Relaxed structures from a DFT study of interstitial H in amorphous In-Ga-Zn oxide (In:Ga:Zn = 2:1:2)

They can include metastable forms and reference structures, such as a clean host or a free molecule. Learned potentials proposed many of the starting structures, and made any amorphous part.

A periodic cell (Ga14HIn28O91Zn28, charge -1), relaxed in r2SCAN:
162
Lattice="12.7228 0 0 0 12.7228 0 0 0 12.7228" pbc="T T T"
Zn 5.839 5.586 0.083
O 4.905 9.082 0.136
Zn 8.948 0.846 0.296
Zn 0.988 6.729 0.279
Ga 4.721 11.102 0.259
O 5.22 0.521 0.432
In 8.035 3.667 0.372
O 3.339 3.846 0.369
Ga 1.941 12.615 0.363
O 12.553 2.578 0.494
O 7.76 9.099 0.537
Ga 1.659 2.879 0.581
In 8.521 6.946 0.588
Zn 1.459 9.633 0.657
O 2.943 11.098 0.708
O 7.958 11.992 0.877
O 12.447 8.078 1.115
Ga 11.418 12.268 1.073
In 4.702 2.449 1.233
O 6.12 4.015 1.179
O 10.558 10.568 1.247
O 2.551 1.371 1.255
O 9.246 5.064 1.27
Ga 8.684 10.456 1.434
O 0.483 12.095 1.399
O 6.497 6.759 1.522
O 2.429 6.811 1.61
O 7.882 1.937 1.706
Zn 3.122 5.053 1.913
O 10.449 0.83 1.965
In 5.924 8.781 1.983
O 5.429 10.952 2.018
In 6.48 0.159 2.134
Zn 11.68 2.416 2.186
O 1.539 3.904 2.265
O 9.624 7.592 2.371
Ga 11.467 7.809 2.631
O 1.748 9.547 2.668
Zn 3.575 10.718 2.916
Ga 2.601 7.925 3.034
Zn 1.189 0.033 3.088
O 5.083 1.604 3.182
In 9.818 5.349 3.206
O 8.704 10.304 3.286
O 4.267 5.1 3.412
O 11.726 6.186 3.435
O 4.218 8.768 3.372
In 8.985 1.795 3.502
O 10.536 3.354 3.543
In 6.2 5.881 3.494
O 0.247 1.709 3.62
O 6.81 8.095 3.778
Zn 10.566 10.847 3.816
Ga 1.346 3.199 3.904
Zn 8.692 8.334 3.945
O 7.425 0.31 3.972
O 11.639 9.093 3.954
O 12.246 11.804 3.953
O 2.803 12.138 3.978
Zn 0.627 10.2 4.098
O 8.026 5.297 4.234
Zn 3.617 1.148 4.475
O 2.063 7.138 4.656
Zn 6.226 1.748 4.922
Zn 0.251 6.185 4.879
O 9.978 0.938 5.101
O 0.41 4.284 5.126
Zn 3.483 5.651 5.08
O 5.845 10.675 5.114
In 7.826 11.325 5.057
In 11.973 0.717 5.244
O 2.518 2.581 5.162
O 7.852 2.668 5.372
Zn 11.302 3.58 5.397
In 5.484 8.571 5.35
O 5.268 6.469 5.468
O 9.411 7.629 5.565
O 9.751 10.614 5.652
H 5.576 3.765 6.039
Zn 8.25 4.496 6.015
In 11.076 8.769 6.012
O 0.8 10.035 6.028
O 4.896 0.877 6.093
In 4.358 11.417 6.341
O 12.577 7.324 6.425
In 1.872 8.336 6.463
Zn 8.883 1.578 6.608
O 10.108 4.462 6.56
O 3.813 9.197 6.599
O 12.277 2.266 6.793
O 2.705 5.163 6.816
In 1.398 3.439 6.931
O 8.044 12.485 6.879
Zn 8.186 7.308 6.962
O 11.822 12.369 7.011
In 5.482 5.124 7.215
O 6.709 8.609 7.175
O 2.863 12.284 7.392
O 7.53 5.591 7.611
In 9.955 11.434 7.607
In 0.975 11.533 7.555
O 10.766 9.519 7.906
In 4.203 1.558 8.011
O 9.882 1.888 8.249
Zn 12.634 6.644 8.243
O 5.404 11.09 8.218
O 0.004 4.715 8.326
Ga 6.925 12.137 8.324
Ga 11.684 1.137 8.423
O 4.591 6.636 8.373
O 1.754 7.523 8.433
O 2.325 2.4 8.483
In 10.654 3.898 8.467
Ga 2.888 6.019 8.467
In 4.93 8.71 8.536
O 4.821 3.635 8.731
O 6.249 1.036 8.918
Zn 7.699 9.17 8.874
O 8.98 7.657 8.993
O 8.24 10.997 9.023
O 0.581 0.421 9.059
O 0.491 10.357 9.156
O 10.723 12.388 9.378
Zn 6.459 3.05 9.492
O 8.212 3.649 9.467
Ga 10.476 8.689 9.485
Zn 4.019 11.357 9.725
In 8.227 5.757 9.773
O 3.437 9.549 9.772
O 3.789 0.55 9.949
O 11.813 2.617 9.937
O 11.983 7.623 9.885
Ga 1.998 1.212 10.041
O 2.407 5.147 9.958
O 10.3 5.296 9.962
Zn 8.951 1.978 10.141
O 6.383 8.489 10.072
In 1.448 8.898 10.173
In 0.649 4.083 10.279
Zn 9.292 11.731 10.627
In 12.418 11.723 10.59
O 10.22 9.975 10.81
In 3.91 4.044 10.92
O 8.059 0.46 11.02
In 5.885 0.666 11.118
Ga 11.282 6.292 11.108
O 1.944 2.722 11.243
O 5.599 2.769 11.306
O 5.5 11.269 11.31
O 1.452 12.692 11.375
O 4.55 5.985 11.547
Zn 6.485 9.442 11.657
Zn 11.377 2.048 11.796
O 0.042 5.491 11.805
O 7.652 5.619 11.795
O 0.242 10.098 11.888
O 11.091 0.017 12.03
O 9.466 2.519 12.032
Zn 3.873 7.667 11.991
O 2.016 8.115 12
O 10.187 7.398 12.065
In 11.207 9.186 12.495

A periodic cell (Ga14HIn28O91Zn28, charge -1), relaxed in HSE06:
162
Lattice="12.7228 0 0 0 12.7228 0 0 0 12.7228" pbc="T T T"
Zn 5.902 5.599 0.059
O 4.894 9.084 0.168
Zn 8.948 0.844 0.31
Zn 0.947 6.758 0.277
Ga 4.713 11.105 0.277
O 5.246 0.575 0.434
In 8.09 3.662 0.408
Ga 1.918 12.611 0.367
O 12.539 2.587 0.518
O 3.323 3.803 0.454
Ga 1.635 2.859 0.639
In 8.534 6.963 0.588
O 7.746 9.103 0.558
Zn 1.41 9.667 0.669
O 2.937 11.108 0.699
O 7.956 11.993 0.899
O 6.142 3.946 1.041
O 12.426 8.095 1.125
Ga 11.407 12.247 1.053
O 10.541 10.556 1.218
O 2.508 1.346 1.299
In 4.705 2.447 1.287
O 9.258 5.089 1.269
Ga 8.68 10.458 1.448
O 0.465 12.067 1.393
O 6.511 6.754 1.545
O 2.448 6.843 1.579
O 7.914 1.947 1.741
Zn 3.09 5.073 1.945
O 10.452 0.801 1.967
In 5.93 8.785 1.989
O 5.43 10.974 2.017
In 6.493 0.168 2.137
Zn 11.659 2.391 2.203
O 1.521 3.912 2.301
O 9.622 7.604 2.37
Ga 11.455 7.827 2.642
O 1.736 9.549 2.674
Zn 3.567 10.729 2.91
Ga 2.607 7.944 3.024
Zn 1.174 0.048 3.07
O 5.091 1.603 3.191
In 9.823 5.352 3.198
O 8.716 10.32 3.298
O 4.296 5.12 3.393
O 11.709 6.206 3.448
O 4.22 8.787 3.356
In 8.991 1.786 3.53
O 10.518 3.361 3.543
In 6.208 5.93 3.531
O 0.229 1.71 3.642
O 6.807 8.124 3.783
Ga 1.33 3.189 3.93
Zn 8.694 8.348 3.945
Zn 10.574 10.856 3.85
O 7.43 0.308 3.972
O 11.635 9.096 3.976
O 12.26 11.805 3.975
O 2.787 12.145 3.953
Zn 0.634 10.203 4.127
O 8.036 5.311 4.217
Zn 3.615 1.122 4.498
O 2.067 7.148 4.638
Zn 6.229 1.772 4.93
Zn 0.254 6.183 4.88
O 10.008 0.947 5.109
O 0.405 4.282 5.141
Zn 3.487 5.663 5.062
O 5.865 10.687 5.145
In 7.834 11.345 5.066
O 2.505 2.566 5.172
In 11.99 0.703 5.266
O 7.883 2.648 5.377
Zn 11.303 3.565 5.392
O 5.248 6.527 5.447
In 5.493 8.604 5.358
O 9.399 7.64 5.572
O 9.74 10.614 5.667
H 5.69 3.921 5.759
Zn 8.272 4.486 5.993
In 11.065 8.746 6.016
O 0.857 10.032 6.046
O 4.907 0.863 6.086
O 12.589 7.337 6.422
In 4.378 11.408 6.372
In 1.891 8.323 6.463
Zn 8.91 1.57 6.626
O 10.124 4.446 6.569
O 3.825 9.188 6.604
O 12.287 2.256 6.804
O 2.683 5.164 6.788
In 1.408 3.428 6.936
O 8.066 12.483 6.891
Zn 8.186 7.308 6.983
O 11.838 12.357 7.02
In 5.526 5.118 7.118
O 6.697 8.597 7.186
O 2.849 12.305 7.323
O 7.546 5.576 7.596
In 9.97 11.418 7.613
In 0.99 11.525 7.565
O 10.769 9.505 7.898
In 4.173 1.535 7.983
Zn 12.661 6.644 8.235
O 5.422 11.084 8.216
O 9.898 1.909 8.279
O 0.028 4.714 8.336
Ga 6.938 12.131 8.325
Ga 11.692 1.128 8.434
O 4.871 3.549 8.401
Ga 2.925 5.972 8.445
O 4.625 6.583 8.351
O 1.792 7.492 8.427
O 2.307 2.397 8.498
In 10.711 3.89 8.454
In 4.924 8.656 8.534
O 6.244 0.994 8.943
Zn 7.682 9.172 8.882
O 8.966 7.649 9
O 8.252 10.994 9.018
O 0.585 0.407 9.065
O 0.514 10.356 9.167
Zn 6.383 3.047 9.401
O 10.734 12.373 9.37
O 8.132 3.649 9.521
Ga 10.465 8.68 9.477
O 3.439 9.544 9.721
Zn 4.064 11.337 9.733
In 8.237 5.731 9.762
O 3.765 0.524 9.918
O 11.844 2.617 9.944
O 2.45 5.091 9.932
O 10.298 5.269 9.944
O 11.965 7.608 9.859
Ga 1.998 1.217 10.046
O 6.36 8.513 10.073
In 1.482 8.895 10.147
Zn 8.917 2.009 10.164
In 0.667 4.077 10.277
Zn 9.295 11.746 10.618
In 12.428 11.725 10.586
O 10.193 9.952 10.801
O 8.047 0.474 11.045
In 5.864 0.688 11.108
In 3.831 4.054 11.072
Ga 11.276 6.282 11.08
O 5.457 2.773 11.157
O 1.935 2.729 11.28
O 5.481 11.289 11.338
O 1.427 0 11.389
O 4.476 5.975 11.663
Zn 6.45 9.435 11.669
Zn 11.387 2.045 11.799
O 0.046 5.499 11.773
O 7.677 5.679 11.785
O 0.21 10.116 11.889
O 11.087 0.014 12.018
O 9.477 2.525 12.05
O 1.971 8.14 11.989
O 10.21 7.384 12.07
Zn 3.802 7.644 12.151
In 11.194 9.184 12.475

A periodic cell (Ga14HIn28O91Zn28, charge -1), relaxed in r2SCAN:
162
Lattice="12.7228 0 0 0 12.7228 0 0 0 12.7228" pbc="T T T"
Zn 5.894 5.897 0.028
O 5.004 9.116 0.159
Zn 0.908 6.67 0.338
Ga 4.659 11.024 0.314
Ga 1.79 12.479 0.33
Zn 8.765 0.962 0.38
O 7.958 9.161 0.37
O 2.855 11.005 0.384
O 5.242 0.735 0.514
O 12.574 2.501 0.508
In 8.599 7.098 0.508
Ga 1.705 2.701 0.734
O 3.435 3.672 0.666
Zn 1.417 9.544 0.674
O 6.316 4.141 0.77
O 7.89 12.004 0.943
O 9.344 5.152 0.971
O 12.39 8.137 1.083
Ga 11.326 12.268 1.07
O 10.506 10.567 1.309
O 0.361 11.894 1.38
O 2.309 1.103 1.453
In 5.117 2.647 1.483
O 6.655 6.841 1.538
Ga 8.631 10.466 1.463
O 7.673 1.961 1.791
O 10.366 0.831 1.982
O 1.879 6.565 1.971
Zn 11.644 2.417 2.147
Zn 2.991 5.033 2.056
H 4.126 7.338 2.083
In 5.598 8.659 2.133
O 5.265 10.959 2.103
In 6.422 0.109 2.212
O 1.503 3.749 2.358
O 9.661 7.58 2.36
Ga 11.522 7.786 2.637
O 1.854 9.499 2.641
Zn 1.16 0.134 2.947
In 9.834 5.345 2.947
Ga 2.719 7.852 3.03
Zn 3.538 10.731 3.185
O 5.099 1.579 3.317
O 8.661 10.228 3.307
O 10.471 3.4 3.367
O 4.392 4.873 3.394
In 6.252 5.86 3.428
O 11.723 6.155 3.419
In 8.924 1.861 3.474
O 0.136 1.69 3.694
Zn 10.583 10.734 3.675
O 6.73 8.026 3.829
O 4.127 8.964 3.844
Zn 8.639 8.255 3.9
O 11.717 9.079 3.935
O 12.204 11.775 3.906
O 7.513 0.279 4.028
Ga 1.289 3.118 4.012
Zn 0.702 10.249 4.034
O 2.644 12.161 4.038
O 8.103 5.301 4.122
Zn 3.58 1.073 4.554
O 2.178 7.028 4.704
Zn 0.299 6.121 4.819
Zn 6.25 1.619 5.011
Zn 3.521 5.516 5.049
In 7.9 11.289 5.101
In 11.903 0.608 5.232
O 10.085 1.504 5.218
O 0.358 4.22 5.203
O 2.5 2.529 5.254
Zn 11.197 3.443 5.27
O 5.976 10.6 5.286
O 7.706 2.747 5.468
O 5.332 6.299 5.489
In 5.518 8.503 5.477
O 9.419 7.759 5.567
O 9.867 10.755 5.613
Zn 8.379 4.544 5.904
In 11.158 8.816 5.977
O 0.875 10.018 5.985
O 4.919 0.72 6.083
O 12.624 7.317 6.369
In 1.928 8.296 6.428
O 10.201 4.531 6.485
In 4.444 11.306 6.46
Zn 8.794 1.686 6.711
O 3.871 9.117 6.793
O 2.829 5.084 6.859
O 8.093 12.519 6.942
O 12.261 2.313 6.996
In 1.44 3.401 7.009
Zn 8.319 7.315 7.007
O 11.856 12.368 7.018
In 5.586 5.248 7.254
O 6.712 8.446 7.276
O 2.915 12.257 7.367
In 1.025 11.515 7.521
O 7.652 5.53 7.613
In 9.981 11.457 7.635
O 5.305 3.317 7.787
O 10.818 9.552 7.876
In 4.199 1.394 7.997
Zn 12.697 6.657 8.178
In 10.9 3.894 8.32
O 9.763 2.075 8.361
O 0.158 4.746 8.383
O 1.824 7.492 8.429
O 5.446 11 8.353
Ga 6.959 12.108 8.401
Ga 11.768 1.164 8.477
Ga 2.909 5.963 8.505
O 2.449 2.408 8.59
O 4.644 6.544 8.564
In 4.956 8.636 8.655
Zn 7.718 9.179 8.926
O 0.669 0.375 9.014
O 6.199 0.954 8.972
O 9.04 7.693 8.959
O 0.611 10.328 9.132
O 8.299 10.998 9.077
Zn 6.364 3.028 9.328
O 10.734 12.494 9.352
Ga 10.538 8.723 9.468
In 8.284 5.788 9.715
O 12.028 7.608 9.801
O 10.325 5.227 9.865
Zn 4.093 11.206 9.931
O 3.729 0.383 10.017
O 11.916 2.575 9.951
O 2.482 5.06 9.992
Ga 2.022 1.203 10.097
O 3.519 9.338 10.081
Zn 8.956 2.009 10.168
O 7.909 3.713 10.173
O 6.419 8.542 10.156
In 1.384 8.814 10.238
In 0.699 4.048 10.369
In 12.405 11.666 10.534
O 10.351 10.076 10.731
Zn 9.339 11.853 10.706
O 5.277 2.785 10.935
Ga 11.288 6.282 11.014
O 7.998 0.519 11.074
In 5.785 0.737 11.181
In 3.794 4.134 11.329
O 1.19 0.154 11.429
O 1.998 2.731 11.4
O 5.531 11.322 11.428
O 7.628 5.982 11.673
Zn 3.89 7.955 11.743
Zn 6.613 9.543 11.721
Zn 11.447 1.928 11.788
O 0.005 5.482 11.779
O 4.348 6.106 11.787
O 0.258 10.051 11.824
O 10.23 7.475 11.891
O 11.008 12.645 12.001
O 9.564 2.463 12.063
O 1.973 8.019 12.078
In 8.14 3.93 12.507
In 11.176 9.254 12.492

A periodic cell (Ga14HIn28O91Zn28, charge -1), relaxed in HSE06:
162
Lattice="12.7228 0 0 0 12.7228 0 0 0 12.7228" pbc="T T T"
Zn 5.918 5.886 0.021
O 4.995 9.102 0.164
Zn 0.897 6.683 0.346
Ga 4.645 10.997 0.319
Ga 1.78 12.47 0.328
Zn 8.748 0.976 0.397
O 7.956 9.159 0.373
O 2.846 11 0.415
O 5.274 0.758 0.513
O 12.579 2.518 0.516
In 8.6 7.108 0.507
Ga 1.711 2.697 0.744
O 3.456 3.648 0.675
O 6.345 4.106 0.699
Zn 1.397 9.545 0.681
O 9.339 5.168 0.967
O 7.889 12.002 0.957
O 12.377 8.148 1.093
Ga 11.314 12.261 1.051
O 10.497 10.564 1.278
O 2.292 1.093 1.443
O 0.346 11.899 1.372
In 5.161 2.644 1.471
O 6.659 6.834 1.545
Ga 8.629 10.464 1.463
O 7.666 1.948 1.827
O 10.362 0.825 1.965
O 1.911 6.569 1.959
Zn 11.631 2.404 2.148
Zn 3.013 5.023 2.059
H 4.136 7.338 2.082
In 5.57 8.639 2.135
O 5.262 10.953 2.096
In 6.42 0.103 2.213
O 1.527 3.742 2.367
O 9.65 7.579 2.361
Ga 11.503 7.794 2.641
O 1.837 9.492 2.657
Zn 1.151 0.136 2.938
In 9.824 5.343 2.935
Ga 2.703 7.856 3.046
Zn 3.524 10.73 3.171
O 5.106 1.586 3.307
O 8.662 10.233 3.307
O 10.447 3.402 3.36
O 4.411 4.913 3.406
In 6.255 5.889 3.45
O 11.7 6.166 3.423
In 8.917 1.855 3.487
O 0.126 1.691 3.7
Zn 10.576 10.732 3.7
O 6.707 8.036 3.831
O 4.117 8.963 3.848
Zn 8.62 8.26 3.891
O 12.196 11.774 3.911
O 7.507 0.263 4.028
Ga 1.281 3.114 4.013
O 11.7 9.072 3.956
O 2.64 12.169 4.018
O 8.1 5.308 4.113
Zn 0.689 10.247 4.06
Zn 3.581 1.071 4.553
O 2.167 7.037 4.719
Zn 0.28 6.12 4.828
Zn 6.251 1.612 5.004
Zn 3.527 5.542 5.065
In 7.893 11.293 5.107
In 11.911 0.602 5.23
O 10.105 1.498 5.204
O 0.354 4.217 5.199
O 2.481 2.518 5.253
Zn 11.194 3.441 5.261
O 5.981 10.6 5.314
O 7.725 2.732 5.451
O 5.339 6.309 5.516
In 5.504 8.513 5.482
O 9.385 7.757 5.568
O 9.843 10.746 5.624
Zn 8.385 4.536 5.894
In 11.118 8.782 5.978
O 0.928 10.03 5.997
O 4.917 0.72 6.091
O 12.613 7.331 6.372
In 1.928 8.3 6.438
O 10.199 4.505 6.495
In 4.462 11.305 6.489
Zn 8.819 1.681 6.706
O 3.874 9.111 6.803
O 2.816 5.076 6.863
O 8.108 12.522 6.942
O 12.27 2.314 7.007
In 1.445 3.392 7.005
Zn 8.289 7.323 7.017
O 11.876 12.367 7.008
In 5.59 5.258 7.271
O 6.687 8.447 7.281
O 2.924 12.242 7.37
In 1.037 11.519 7.528
O 7.647 5.53 7.618
In 10 11.454 7.628
O 5.318 3.327 7.775
O 10.817 9.546 7.861
In 4.214 1.399 7.999
Zn 12.7 6.655 8.177
In 10.92 3.885 8.318
O 9.779 2.077 8.367
O 0.165 4.744 8.39
O 1.826 7.486 8.427
O 5.471 11.012 8.357
Ga 6.978 12.121 8.401
Ga 11.78 1.168 8.482
Ga 2.898 5.947 8.508
O 2.46 2.393 8.568
O 4.629 6.535 8.567
In 4.941 8.617 8.658
Zn 7.698 9.193 8.923
O 0.674 0.379 9.017
O 6.209 0.955 8.975
O 9.03 7.705 8.962
O 0.616 10.337 9.136
O 8.314 11.004 9.06
Zn 6.353 3.03 9.335
O 10.754 12.483 9.336
Ga 10.533 8.73 9.456
In 8.305 5.789 9.7
O 10.334 5.235 9.847
O 12.017 7.615 9.791
Zn 4.119 11.206 9.921
O 3.741 0.387 10.001
O 11.927 2.584 9.956
O 2.493 5.036 9.992
Ga 2.038 1.205 10.09
O 6.398 8.567 10.149
O 3.513 9.338 10.068
Zn 8.948 2.015 10.169
O 7.908 3.727 10.167
In 1.391 8.83 10.231
In 0.704 4.053 10.374
In 12.421 11.676 10.531
O 10.34 10.063 10.728
Zn 9.354 11.86 10.692
O 5.247 2.771 10.913
Ga 11.291 6.291 11
O 7.997 0.519 11.074
In 5.784 0.739 11.184
In 3.792 4.123 11.345
O 1.224 0.132 11.413
O 1.995 2.732 11.399
O 5.515 11.331 11.449
O 7.652 6.003 11.653
Zn 6.6 9.538 11.729
Zn 11.447 1.944 11.797
O 0.005 5.492 11.762
O 4.351 6.085 11.805
Zn 3.87 7.929 11.762
O 0.247 10.054 11.815
O 10.246 7.47 11.908
O 11.026 12.651 11.983
O 9.557 2.47 12.065
O 1.955 8.026 12.062
In 8.171 3.965 12.465
In 11.177 9.254 12.478
